Computed values

Ga_Pb in A15 Nb₃Pb (1 in 8) was studied in r2SCAN, where its substitution energy equals -1.0 eV.
HfZr₂CN₂ (P-3m1) was studied in PET-MAD-S 1.6 (machine-learned potential), where its mean atomic volume equals 12 A^3/atom.
a titanium nitride(110) slab (10.5 Å film) was studied in PBE, where its average DOS within approximately ±0.2 eV of the Fermi level equals 0.476 states/eV per atom.
Within r2SCAN, pyrochlore La2Hf2O7 (Fd-3m) is found to have a calculated energy band gap of 4.8 eV. When La2Hf2O7 (Fd-3m) is measured, the band gap is 5.6 eV (film, photoconductivity).
Ga₄ScAl₃O₁₂ (P1) was studied in WC (remark: doubtful: it includes the strain energy of another functional's geometry), where its ΔE_f equals -2.6 eV per atom.
Neutral V_In (site 2 of 3) in ordered In₁.₅Al₀.₅O₃ (R3) (40-atom cell) was studied in PBEsol, where its total spin moment per cell equals 3 μB and its largest local magnetic moment (spin contribution) equals 0.415 μB.
a PdTeSe(11-20) slab (P3m1) (7.8 Å film) was studied in PBEsol, where its average nearest-neighbor distance equals 2.552 Å, its height difference between the highest and lowest nuclei in the film equals 6.168 Å and its smallest interatomic separation equals 2.513 Å.
Within SevenNet-0 (machine-learned potential), LaCu₂Ge₂ (I4/mmm) is found to have a mean atomic volume of 18 A^3/atom.
Sn_In (site 1 of 2) in Rh2O3(III)-type indium oxide (1 in 16) was studied in PBE, where its a-axis lattice constant equals 5.591 Å, its cell parameter along the b axis equals 5.789 Å, its c lattice constant equals 16.21 Å, its average bond length at the dopant site (6 nearest neighbors) equals 2.132 Å and its ΔV_atom/V_atom equals 0.701 %.
Al_Ge in RuGeS (Pmn2₁) (1 in 8) was studied in PBE, where its total spin moment per cell equals 0.916 μB and its largest local magnetic moment (spin contribution) equals 0.154 μB.
Within r2SCAN, a ruthenium(0001) slab (8.5 Å film) (remark: doubtful: it includes the strain energy of another functional's geometry) is found to have a surface formation energy of 2.8 J/m2.
a CrMnB₈(100) slab (C2/m) (5.4 Å film) was studied in PBE, where its surface formation energy equals 3.8 J/m2.
Within PBE, a RuFe(110) slab (Pm-3m) (8.4 Å film) is found to have a surface formation energy of 2.3 J/m2.
an Y₃Au₂(100) slab (P4/mbm) (12.1 Å film) was studied in PBEsol, where its electron work function equals 3.5 eV.
Fe_Ti in Ba₂SnTiO₆ (Fm-3m) (1 in 4) was studied in PBE, where its a-axis lattice constant equals 8.185 Å, its average bond length at the dopant site (6 nearest neighbors) equals 1.982 Å and its ΔV_atom/V_atom equals -0.284 %.
Neutral V_S (site 2 of 2) in rhombohedral tungsten disulfide (36-atom cell, W-rich) was studied in PET-OMat-S (machine-learned potential) (remark: doubtful: it includes the strain energy of another functional's geometry), where its E_f equals 1.5 eV.